Simulation summary

Crystal, Symmetry, System, Theory, Remark, Result
Ba3Ni2O6, I4/mmm, -, DFT-PBEsol, -, polycrystalline transverse sound velocity 2.775 km s⁻¹; Debye temperature derived from elastic moduli 379.1 K
Co2SnGe, P21/c, "(001) surface, 8.1 Å film", DFT-PBEsol, -, surface energy 1.88 J m⁻²
Cu2CdSnSSe3, Cm, "Cl substituting for Se (Cl_{Se}) (site 2 of 2), 1/12 substitution", HISS, doubtful, calculated max. energy gap near EF 0.707 eV
intermetallic V2Pd5(001) slab, C2/c, 7.0 Å thin film, DFT-PBEsol, -, surface energy 2.14 J m⁻²
tungsten molybdenum aluminum nitride (WMoAl2N4), P3m1, "(11-20) surface, 6.0 Å thin film", DFT-PBEsol, -, surface energy 1.76 J m⁻²
barium strontium zirconium oxide (Ba5SrZrO8), Immm, -, DFT-PBEsol, -, atomic volume 19.7 Å^3/atom
ruthenium selenide (RuSe2), Pa-3, "(001) surface, 9.0 Å thin film", DFT (r2SCAN), -, calculated direct band gap 0.842 eV
intermetallic MoCu5, P4/mmm, "Au substituting for Cu (Au_{Cu}) (site 2 of 3), 1/45 substitution", DFT (r2SCAN), doubtful, mean density of states in a window of roughly ±0.4 eV centred on EF 0.462 states/eV per atom